Computed values

Within r2SCAN, cubic KRbO (F4̄3m) is found to have a density of 3.30 g/cm³, an energy above competing phases of 12 meV/atom and a cohesive energy of 2.58 eV/atom. Within r2SCAN+rVV10, monoclinic AuRbBr₄ (C2/c) is found to have a density of 5.11 g/cm³, an energy above competing phases of -25 meV/atom and a cohesive energy of 2.62 eV/atom. In the lab, AuRbBr4 (phase not stated) shows a density of 4.92 g/cm³ (pycnometry). Within r2SCAN+rVV10, CuCl2 (Pnnm) is found to have a density of 3.54 g/cm³ and a cohesive energy of 3.05 eV/atom. In the lab, CuCl2 (C2/m) shows a density of 3.44 g/cm³ and a cohesive energy of 2.85 eV per atom (heats of formation). HoOF (P63mc) was studied in r2SCAN+rVV10, where its density equals 8.88 g/cm³. Measurements on HoOF (phase not stated) find a density of 8.4 g/cm³. Within r2SCAN+D4, beta-GaO₂H (Pmn2₁) is found to have a density of 5.47 g/cm³ and an energy above competing phases of 11 meV/atom. In experiments on GaO2H (orthorhombic, Pnma), the density is 5.23 g/cm³ (298 K). monoclinic Ti₂NiS₄ (Pm) was studied in r2SCAN, where its density equals 3.91 g/cm³, its cohesive energy equals 4.90 eV/atom and its states at Fermi level equals 0.262 per eV per atom. alpha-WB was studied in PBE, where its density equals 15.42 g/cm³, its energy above competing phases equals -57 meV/atom, its cohesive energy equals 7.69 eV/atom and its states at Fermi level equals 0.30 per eV per atom. When it is measured, the density is 15.6 g/cm³ (ceramic, spark-plasma-sintered) and the cohesive energy is 7.73 eV per atom (tetragonal, atomization energy from thermochemical data at 298 K). Within r2SCAN, hexagonal Ni₂Mn₃La (P6/mmm) is found to have a density of 6.96 g/cm³, an energy above competing phases of 0 meV/atom, a cohesive energy of 4.03 eV/atom and a states at Fermi level of 0.58 per eV per atom. Within r2SCAN, tetragonal Mn₂Ce₃N₆ (I4/mmm) is found to have a density of 7.49 g/cm³, an energy above competing phases of -54 meV/atom, a cohesive energy of 5.61 eV/atom and a states at Fermi level of 0.18 per eV per atom. orthorhombic HgHf (Imma) was studied in r2SCAN, where its density equals 14.94 g/cm³, its cohesive energy equals 3.46 eV/atom and its states at Fermi level equals 0.65 per eV per atom. Within r2SCAN, monoclinic SrBa₃B₈O₁₆ (P2) is found to have a density of 3.66 g/cm³, an energy above competing phases of 14 meV/atom and a cohesive energy of 6.56 eV/atom. Within PBE, tetragonal Rh₂TaHf (P4/mmm) is found to have a density of 14.08 g/cm³, a cohesive energy of 7.09 eV/atom and a states at Fermi level of 0.96 per eV per atom. Within r2SCAN+U, monoclinic Fe₂OF₃ (C2/m) is found to have a density of 4.40 g/cm³ and an energy above competing phases of 30 meV/atom. Ge2O3(OH)Cl (P1) was studied in r2SCAN+D4, where its density equals 2.96 g/cm³ and its energy above competing phases equals 115 meV/atom. Within r2SCAN, tetragonal CuCoMn₂Sb₂ (I4̄2d) is found to have a density of 7.54 g/cm³, an energy above competing phases of 5 meV/atom, a cohesive energy of 3.53 eV/atom and a states at Fermi level of 0.28 per eV per atom. KTiF5 (Imma) was studied in PBEsol, where its density equals 2.74 g/cm³. Within r2SCAN, rhombohedral Mg₁₇Lu₂ (R3̄m) is found to have a density of 2.83 g/cm³, an energy above competing phases of 43 meV/atom, a cohesive energy of 1.96 eV/atom and a states at Fermi level of 0.38 per eV per atom. Within PBE, orthorhombic NaTaO3 (Pnma) is found to have a density of 6.91 g/cm³, an energy above competing phases of -89 meV/atom and a cohesive energy of 6.36 eV/atom. In the lab, it shows a density of 7.127 g/cm³ (single crystal). monoclinic Ir₂Sr₃O₉ (Cm) was studied in r2SCAN+rVV10, where its density equals 7.49 g/cm³, its energy above competing phases equals -8 meV/atom and its cohesive energy equals 5.28 eV/atom. Within PBE, tetragonal Fe₈V₄Y (I4/mmm) is found to have a density of 7.27 g/cm³, an energy above competing phases of -1 meV/atom, a cohesive energy of 5.13 eV/atom and a states at Fermi level of 1.15 per eV per atom. rhombohedral Re₂CoBa₄O₁₂ (R3̄m) was studied in r2SCAN, where its density equals 7.46 g/cm³, its energy above competing phases equals -55 meV/atom and its cohesive energy equals 5.74 eV/atom. CaHo2S4 (Pnma) was studied in r2SCANh, where its density equals 5.06 g/cm³ and its energy above competing phases equals -11 meV/atom. Experimentally, CaHo2S4 (Pnma) has a density of 5.1 g/cm³ (orthorhombic). Mg2VNi3Sb3 (P3m1) was studied in PBE, where its density equals 6.53 g/cm³, its energy above competing phases equals 17 meV/atom, its cohesive energy equals 3.75 eV/atom and its states at Fermi level equals 0.46 per eV per atom. monoclinic TaOI₂ (C2/m) was studied in r2SCAN+rVV10, where its density equals 7.07 g/cm³ and its cohesive energy equals 4.97 eV/atom.